DFT results

r²SCAN run on tellurium diffusion along the Σ5 (310)[001] symmetric tilt grain boundary in fcc rhodium (remark: this method missed its lab check) finished: migration barrier of the pair of substitutional Te and a vacancy on Rh sites (along [001]) = 1.36 eV, migration barrier of the pair of substitutional Te and a vacancy on Rh sites (along [1-30]) = 1.52 eV, migration barrier of the Te interstitial or interstitialcy (along [1-30]) = 0.75 eV